Computed values

With transition-state theory on ωB97M-V//PBE0-D3(BJ) with Lindemann falloff, we obtain for the gas-phase reaction SiCl3N(C(CH3)(NCH(CH3)2))(CH(CH3)2) → CH3CH(CH3)NC(CH3)NC(CH3)CH3 + SiHCl3 (remark: this method missed its lab check on main-group rates) a log10 of the rate constant in s⁻¹ (300 °C, in 100 Pa of N2) of -7.6.

Calculations on the fifth transition state in the aqueous cleavage of the Ti-O bond of Ti(OH)3-OTi(OH)3 (a cluster model of TiO2) by two HF (3 further explicit waters, etchant at 1 mol/L, its parts already together, a path on which the metal first binds the new group; at this point: Ti-O breaks) with B3LYP-D4/C-PCM yield a Ti-O distance (bond to the leaving group) of 3.032 Å and a magnitude of the imaginary frequency of 70 cm-1.

With RPBE on rescaled r2SCAN geometries, we obtain for an unsupported 1.06-nm-thick nanosheet with (100) faces, made of TiN in Fm-3m, no. 225 (5 monolayers) a density of states at the Fermi level of 0.451 states/(eV atom).

With transition-state theory on r2SCAN+rVV10, we obtain for one He atom in HfAl2O5 (amorphous) (at the bottleneck of one simulation cell, within a ring of 2 Al, 2 Hf and 4 O, centered 1.59 Å from the nearest atom of the unperturbed glass, shortest contact He···O 1.99 Å) (remark: not checked against measurements; a learned potential made the glass; uncertain by an order of magnitude or more; a real film may be far more permeable) a log10 of the permeability in mol/(m s Pa) (that cell's, dilute gas, 25 °C) of -42.4, a log10 of the permeability in mol/(m s Pa) (that cell's, dilute gas, 200 °C) of -31.6 and a log10 of the permeability in mol/(m s Pa) (that cell's, dilute gas, 400 °C) of -26.2.

Calculations on a Ru atom (bonded to 10 C) of intact adsorbed Ru(EtCp)2 on HfO2(-111) (monoclinic, clean surface) (adsorbed at an areal density of 0.76/nm²) with r2SCAN ΔSCF on r2SCAN+rVV10 geometries (remark: not checked against measurements; less sure for a transition metal in a compound) yield a core-level Ru 3d5/2 binding-energy shift (relative to Ru bonded to 10 C in gaseous Ru(EtCp)2) of 0.14 eV, an initial-state part of the Ru 3d5/2 shift (relative to Ru bonded to 10 C in gaseous Ru(EtCp)2) of 1.07 eV and a final-state (screening) part of the Ru 3d5/2 shift (relative to Ru bonded to 10 C in gaseous Ru(EtCp)2) of -0.93 eV.

Calculations on the gas-phase reaction MoF5(NiPr2) → MoF5 + NiPr2 with PBE0-D3(BJ) yield a Mo-N distance to the leaving ligand in the reactant of 1.909 Å, a total Wiberg-Mayer bond order to the leaving ligand of 1.17, a relaxed force constant of the bond that breaks of 353 N/m, a Bader charge on the leaving ligand in the reactant of -0.05 e and an electronic dissociation energy to unrelaxed fragments of 328 kJ/mol.

With r2SCAN, we obtain for an O atom (bonded to 1 In, 1 Ga and 3 Zn; 3.14 Å from the defect) at interstitial H (charge -1; as a hydroxyl; nearest metals Ga at 2.2 Å, Zn at 2.3 Å, Ga at 2.7 Å, Ga at 2.7 Å and In at 3.0 Å) in amorphous InGaZnO4 (remark: such values missed their lab check; a learned potential made the glass; metals trap two of the electrons, and in HSE06 such forms are almost never as stable as charge +1) a quadrupole coupling C_Q of ¹⁷O of 2.41 MHz and a field-gradient asymmetry η of 0.84.

With r2SCAN+rVV10//rev-vdW-DF2, we obtain for the reaction NH2* → NH* + H* on Ir(111) precovered with 5.8 NH per nm² (1.03 nm² cell) (remark: the same calculation in rev-vdW-DF2 missed its lab check on clean surfaces' barriers) an activation barrier from the adsorbed reactant of 1.30 eV, a reverse activation barrier from the separately adsorbed products of 1.37 eV and an energy of the transition state less that on the clean surface, both relative to the gas of 0.92 eV.

With scalar-relativistic r2SCAN, we obtain for a two-atom system of uncharged N and Kr in free space (lowest state found, referenced to the free atoms) (remark: not checked against measurements) an interaction energy (0.4 Å apart) of 1027.7 eV, an interaction energy (0.45 Å apart) of 743.0 eV, an interaction energy (0.5 Å apart) of 551.1 eV, an interaction energy (0.6 Å apart) of 324.1 eV, an interaction energy (0.7 Å apart) of 200.1 eV and an interaction energy (0.8 Å apart) of 122.9 eV.

With PBEsol ΔSCF on r2SCAN+rVV10 geometries, we obtain for a surface O atom (bonded to Si, and to Hf of the adsorbate; 0.6 Å below the adsorbate-free surface's top heavy atom; one of 2 alike) beside the adsorbed product of the step O-H* + O-Hf(NEt2)3* → (O)2Hf(NEt2)2* + HNEt2 (earlier: Hf(NEt2)4 binds at O-H and loses NEt2 as HNEt2) on amorphous SiO2 with 4.1 OH per nm² (coverage 0.69 per nm²) (remark: its lab check passed, but had no case like this; one small patch, and a learned potential made the glass; the surface is metastable, as it has a lower form; the product may have lower forms) a core-level O 1s binding energy (from the vacuum level of the adsorbate-free surface, calibrated to one measured line) of 536.52 eV and a core-level O 1s binding-energy shift (relative to the substrate's own line) of -1.65 eV.

Calculations on the reaction Sc(Me-amd)Cp2(g) + 3 Al(CH3)3(g) → Al3Sc(s) + 21/5 CpH(g) + 2 HCN(g) + 47/5 H2(g) (Me-amd: N,N'-dimethylacetamidinate) with optB88-vdW//rev-vdW-DF2 (remark: this method missed its lab check, putting depositions too far uphill) yield an electronic reaction energy of 11.71 eV, a reaction free energy with each gas at 1 bar (200 °C) of 3.90 eV, a reaction free energy with each gas at 1 bar (300 °C) of 2.64 eV and a reaction free energy with each gas at 1 bar (400 °C) of 1.38 eV.

With r2SCAN, we obtain for a Ga atom (bonded to 4 O; 3.35 Å from the defect) at an O vacancy (charge +2; the missing O was bonded to 3 In; nearest metals In at 2.3 Å, In at 2.5 Å, In at 2.7 Å, Ga at 3.3 Å and Ga at 3.9 Å) in amorphous mixed oxide of indium, gallium and zinc in the atomic proportions 1:2:1 (remark: not checked against measurements; a learned potential made the glass; without the cell's charged background, about 0.2 eV higher per unit of positive charge; with the core hole its sign may differ) an initial-state Ga 1s binding-energy shift (relative to its element's mean in the defect-free film) of -0.06 eV and an initial-state Ga 1s binding-energy shift (relative to the same atom without the defect) of 0.24 eV.

With r2SCAN+rVV10, we obtain for the band of the antisymmetric C-H stretch of CH3 bonded to Si (6 modes per cell) at the reacting site after the step O-H* + SiMe3(NMe2) → O-SiMe3* + HNMe2 on hydroxylated (-111) face of monoclinic-phase ZrO2 with bridge-bonded OH at an areal density of 4.5 nm⁻² (slab model with a cell area of 1.3 nm²) (remark: the product may have lower forms) a mean length of the stretching bonds of 1.095 Å and a Cartesian force constant between the bond's two atoms (along the bond) of 29.9 eV/Å².

With ωB97M-V/SMD//B3LYP-D4, we obtain for the aqueous cleavage of the Sn-O bond of Sn(CH3)(OH)2-OSn(OH)2CH3 (a cluster model of a tin-oxo resist) by water (hydrolysis in pure water, 3 additional explicit water molecules) (remark: this method missed its lab check; includes the metal's uptake of water; the metal may hold too few waters; forms with a further bridge, which can be much lower, were left out) a Gibbs energy of the reactant complex relative to the separated reactants (25 °C) of 5.3 kJ/mol, a Gibbs energy of the transition state relative to the separated reactants (Sn-O breaks, 25 °C) of 19.9 kJ/mol and a Gibbs energy of the product complex relative to the separated reactants (25 °C) of 13.2 kJ/mol.

With RPBE ΔSCF on r2SCAN+rVV10 geometries, we obtain for a C atom (bonded to H, 2 C and Mg, and to Ti of the surface) of intact adsorbed MgCp2 on bare, unpassivated (001) surface of the C54 polymorph of TiSi2 (adsorbed at an areal density of 0.64/nm²) (remark: not checked against measurements; the thin slab distorts; the surface is metastable, as it has a lower form; partly dissociated, with a bond stretched by over 18%) a core-level C 1s binding-energy shift (relative to C bonded to H, 2 C and Mg in gaseous MgCp2, after adding the adsorbate-free surface's work function) of -1.82 eV.

Calculations on H2O adsorbed on a full inhibitor layer of butylphosphonic acid (bound by BuPO3H2 + OH* → PC4H10O3* + H2O; 5.6 per nm²) on Cu2O(100) with 5.6 bridging OH per nm² (a model of copper's native oxide) (1.43 nm² cell, gas at 10 Pa) with transition-state theory on rev-vdW-DF2//r2SCAN+rVV10 (remark: r2SCAN+rVV10 missed its lab check on layers' densities and losses) yield a log10 of the equilibrium fractional coverage by the intact molecule, ignoring reactions (250 °C) of -8.7.

Calculations on gaseous Si(CF3)2 (name: bis(trifluoromethyl)silicon) with binary-encounter-Bethe (BEB) theory on Hartree-Fock orbitals with an ωB97M-V threshold (remark: not checked against measurements) yield a peak total electron-impact ionization cross section of 10.8 Å² and an electron energy at the peak of the ionization cross section of 112 eV.

Calculations on a Cl atom (in Cl2P; bonded to P; one of 2 alike) of reacted PCl3 (split into Cl2P (on O) and HCl (with H from the slab, with no bond to the surface)) on amorphous Al2O3 with 7.2 OH per nm² (coverage 0.90 per nm²) with r2SCAN+rVV10 (remark: one small patch, and a learned potential made the glass; the surface is metastable, as it has a lower form; other products may be lower) yield a bond length Cl-P of 2.13 Å and a height above the adsorbate-free surface's top heavy atom of 0.5 Å.

With rev-vdW-DF2 with spin-orbit coupling, we obtain for 4L MoS2 with the stacking sequence AbA-CaC-AcA-CaC (site letters run upward through the stack, cations lowercase and anions uppercase) (remark: not checked against measurements) a valence band maximum relative to the vacuum above (at Γ) of -5.553 eV, a share of the valence band maximum on layer 1 from the bottom of 16 %, a share of the valence band maximum on layer 2 from the bottom of 44 %, a share of the valence band maximum on layer 3 from the bottom of 32 %, a share of the valence band maximum on layer 4 from the bottom of 7 % and a conduction band minimum relative to the vacuum above (at 0.53 of the way from Γ to K) of -4.583 eV.

Calculations on the reaction OH* + Hacac → acac* + H2O (Hacac = acetylacetone (enol)) on native oxide of tungsten, modeled as amorphous WO3 with 4.1 OH per nm² (1.46 nm² supercell, gas pressure 10 Pa) with transition-state theory on rev-vdW-DF2//r2SCAN+rVV10 (remark: this method missed its lab check on sticking probabilities; one patch of a glass that a learned potential made; other bonds change too; with estimated vibrations) yield a log10 of the reverse rate constant in s⁻¹ (250 °C) of 10.3.

Calculations on thermal ALD of Mo on Mo(321) from Mo(N(CH3)2)4, then O2, then H2 (doses: 10 Pa for 2 s then 100 Pa for 10 s then 100 Pa for 10 s, with 5 s purges) with a mean-field microkinetic model on rev-vdW-DF2 (worse than guessing on published processes) (remark: this model missed its lab check; every site acts as a step edge in the model; the model has no sink for the precursor's carbon, so any that stays limits growth; saturation is unsure, as dense layers rebuild the surface; self-limited growth) yield a net Mo growth per cycle (400 °C) of 1.5 atoms/nm².

Calculations on SiI2(CH3)2 adsorbed on Cu(111) with detailed balance with unit sticking on optB88-vdW//rev-vdW-DF2 (remark: the same calculation in rev-vdW-DF2 missed its lab check on binding energies) yield a log10 of the desorption rate constant in s⁻¹ (200 °C) of 8.3, a log10 of the desorption rate constant in s⁻¹ (300 °C) of 9.7 and a log10 of the desorption rate constant in s⁻¹ (400 °C) of 10.7.

With B2GP-PLYP-D3(BJ)//ωB97X-D3(BJ), we obtain for gas-phase negative ion formation via e⁻ + MoO2HCl → MoO2H + Cl⁻ (remark: not checked against measurements) a thermochemical threshold energy at 0 K of 1.09 eV.

Calculations on interstitial F at the coincidence interface of B20 CoSi(001) with O-terminated α-quartz SiO2(0001) (Γ = 1/1.54 atoms/nm², 8:7 interface supercell, twisted by 0°, SiO2 lattice strained 2.9% and 1.8%) with PBEsol (remark: not checked against measurements; an idealized interface, with no sites tried inside the SiO2; the partner has distorted; the host has moments that may be an artifact; the interface was relaxed in a higher electronic state) yield a segregation energy from an interstitial site in bulk CoSi (negative if bound) (most stable site) of -6.04 eV.